formula	space group	method	result
Hf$_2$Zn$_3$In$_3$	No. 47	r2SCAN	ρλ along the worst axis 20.3 ×10⁻¹⁶ Ω m²
MgTiPtGa	F-43m	r2SCAN	4p orbital population per Ga atom (occupied states) 2.9; band center ε_4p − E$_F$ of occupied Ga states -3.55 eV